[r²SCAN] SrAu6Al in P4/mmm, tetragonal: density of states at the Fermi level = 0.42 per eV per atom
[r2SCAN+rVV10 shifted to the HSE06 gap] CsAs4O6Br in P6/mmm, hexagonal: direct absorption edge (α = 1 μm⁻¹) = 4.60 eV, computed absorption onset relative to the band gap = 0.31 eV, direct absorption edge (α = 10 μm⁻¹) = 4.66 eV, α_dir(589 nm) = 0.00 per μm, limiting efficiency of a 0.5-micrometre-thick solar cell based on the direct absorption spectrum = 0.0 %
[r2SCAN+rVV10] Li2AgBr3 in Imm2, orthorhombic: average atomic basin volume of lithium from Bader analysis = 3.8 Å3, average atomic basin volume of silver from Bader analysis = 24.9 Å3, average atomic basin volume of bromine from Bader analysis = 41.0 Å3
[r²SCAN] Nd5Fe2B6 in R-3m, rhombohedral: formation enthalpy = -0.35 eV/atom